DFT results

We ran MACE-MPA-0 (machine-learned potential) on ZrGaAl2 (space group P4/mmm) (remark: without LO-TO splitting) and found that its highest optical phonon frequency at Γ is 305 cm⁻¹. When hexagonal MnNiSi (space group P6<sub>3</sub>/mmc, No. 194) (under an applied pressure of 1.5 GPa) is calculated with HSE06 hybrid DFT, the theoretical band gap is 0.00 eV. We ran HSE06+D3 on monoclinic indium monoselenide (InSe) (space group C2/m, No. 12) (uniaxial [100] strain of -2%) and found that its strain-induced change in total energy is 2.037 meV per atom and its uniaxial stress σ (positive in tension) is -1.167 GPa. We ran r2SCAN+D3(BJ) on monoclinic C<sub>16</sub>H<sub>28</sub>CuN<sub>2</sub>O<sub>2</sub> (space group C2/c, No. 15) and found that its largest local magnetic moment (spin contribution) is 0.614 Bohr magnetons. When tetragonal BaRhIrSn<sub>2</sub> (space group I-4m2, No. 119) (ε<sub>biax</sub> = +2.4% in the (100) plane, all other strains zero) is calculated with DFT-LDA, the DOS within ~0.2 eV of E<sub>F</sub> is 0.482 states/eV per atom. We ran B1WC on monoclinic AgAuCaO<sub>2</sub> (space group C2/c, No. 15) and found that its theoretical band gap is 2.39 eV. We ran r2SCAN meta-GGA on rhombohedral Ta<sub>3</sub>Nb<sub>4</sub> (space group R3m, No. 160) and found that its theoretical band gap is 0.00 eV. We ran PET-OMat-S (machine-learned potential) on hexagonal Mn<sub>2</sub>Fe<sub>9</sub>Co (space group P-6m2, No. 187) and found that its formation enthalpy is 0.05 eV per atom.